First-principles data

free-standing (011) slab of polar orthorhombic (Pca21) HfO2 with 8 cation layers, polar axis c, with 2 × (O replaced by 2 F) on each face per 37 Å² cell
functional: one-shot HSE06 on r²SCAN+rVV10 orbitals and geometries
remark: not checked against measurements; includes the effect of the field from its faces' net charge; the bare film is only metastable
energy change from the bare film (per O replaced by 2 F, taking up HF and giving off H2O, negative if favorable): -2.320 eV

free-standing (101) slab of polar orthorhombic (Pca21) ZrO2 with 8 cation layers, polar axis c, with 1 × (O replaced by 2 Cl) on each face per 37 Å² cell, faces named by its polarization as cut
functional: one-shot HSE06 on r²SCAN+rVV10 orbitals and geometries
remark: not checked against measurements; the film left that phase as it relaxed, and what it became depends on the search; the bare film is only metastable
energy change from the bare film (per O replaced by 2 Cl, taking up HCl and giving off H2O, negative if favorable): -3.082 eV

free-standing (010) slab of polar orthorhombic (Pca21) Hf0.5Zr0.5O2 with 6 cation layers, polar axis c, Hf and Zr in alternate planes, with 1 HCl taken up on each face per 27 Å² cell
functional: HSE06 on r²SCAN+rVV10 geometries
remark: not checked against measurements; the bare film is only metastable
energy change from the bare film (per HCl taken up, negative if favorable): -1.886 eV